Calculated properties

DFT-r2SCAN run on Gd3Al2 in P42/mnm finished: mean energy for a set of vacant lattice sites = 1.70 eV
DFT-r2SCAN run on A15 trimolybdenum silicide, (221) surface plane finished: WF = 4.2 eV
an optimally tuned hybrid with spin-orbit coupling run on K2Ga4O7 in C2/c finished: calculated E_gap = 5.7 eV
DFT-HSE06 run on Bi3GeS6 in R-3 finished: calculated E_gap = 0.5 eV